monoclinic ZrO2 (P21/c), Al on Zr's site next to a vacancy of O, charge 0, spin 1/2, on the O site with 3 Zr at a mean 2.09 Å, about C1 symmetry, nucleus: Zr with 7 O at 2.07 to 2.29 Å, 3.4 Å from the atom with the most spin by DD-PBE0 on HSE06 geometries (remark: hardly checked against measurements for such a metal; much of the isotropic part may be the PAW potential's error; the isotropic part is numerically unsure by about 3 MHz; the orbital term is left out, and may be large; the isotropic part lacks core polarization) → ⁹¹Zr Fermi contact term A_iso -10.2 MHz